Computed values

formula & symmetry & case & method & result \\
\hline
Mg2SiO4 & P-3m1 & +3.6% uniaxial strain along [11-20], other dimensions held & PET-OMat-S (machine-learned potential) & strain energy per atom 6.236 meV per atom; uniaxial stress (tension positive) 4.890 GPa \\
CsYHgF$_6$ & P312 & +1% uniaxial deformation along [0001] & PET-MAD-S 1.6 (machine-learned potential) & strain energy per atom 0.113 meV per atom; uniaxial stress (tension positive) 0.160 GPa \\
ordered ZnS$_{0.4}$Se$_{0.2}$Te$_{0.4}$ & R3m & +0.5% uniaxial deformation along [1$\bar{1}$00] & r²SCAN & strain energy per atom 0.146 meV per atom; uniaxial stress (tension positive) 0.392 GPa \\
HfRuI6 & P-31m & +0.75% biaxial strain in the (0001) plane & r2SCAN+D3(BJ) & strain energy per atom 0.295 meV per atom; average in-plane normal stress (+ tensile, − compressive) 0.169 GPa \\
Cu$_6$SnWSe$_4$S$_4$ & Imm2 & +0.8% equibiaxial strain in (010) & GGA-PBEsol & strain energy per atom 0.812 meV per atom; average in-plane normal stress (+ tensile, − compressive) 0.789 GPa \\
ordered Mg$_{0.5}$Zn$_{0.5}$Se$_{0.5}$Te$_{0.5}$ & R3m & +0.8% equibiaxial strain in (0001) & r²SCAN & strain energy per atom 1.031 meV per atom; average in-plane normal stress (+ tensile, − compressive) 0.792 GPa \\
scheelite SrWO4 & I41/a & -0.75% uniaxial strain along [110] & MACE-MPA-0 (machine-learned potential) & strain energy per atom 0.237 meV per atom; uniaxial stress (tension positive) -0.649 GPa \\
Li2TlGaTe4 & I-4 & +2% uniaxial strain along [001] & r²SCAN & strain energy per atom 0.842 meV per atom; uniaxial stress (tension positive) 0.432 GPa \\
beta1-Cu$_3$Al & Fm$\bar{3}$m & -1% equibiaxial strain in (111) & PET-OMat-S (machine-learned potential) & strain energy per atom 2.405 meV per atom; average in-plane normal stress (+ tensile, − compressive) -3.175 GPa \\
K$_2$LiAlH$_6$ & Fm$\bar{3}$m & -0.8% equibiaxial strain in (001) & PET-OMat-S (machine-learned potential) & strain energy per atom 0.204 meV per atom; average in-plane normal stress (+ tensile, − compressive) -0.376 GPa \\
BeZn3Se4 & Pm & +2.4% biaxial strain in the (010) plane & GGA-PBEsol & strain energy per atom 9.617 meV per atom; average in-plane normal stress (+ tensile, − compressive) 3.026 GPa \\
Ru$_3$As$_7$P$_5$ & P1 & +3% uniaxial deformation along [010] & r²SCAN & strain energy per atom 9.202 meV per atom; uniaxial stress (tension positive) 5.569 GPa \\